Computed values

We ran one-shot HSE06 on r2SCAN+rVV10 orbitals and geometries on an m-HfO₂ (-111) slab in vacuum (P21/c, 5 cation layers) (with 1 H2O taken up on each face per 44 Å² cell) (remark: not checked against measurements; sensitive to the arrangement of H; the k-mesh can miss a band edge) and found that its EA (bulk band edge, mean of both faces) is 1.43 eV.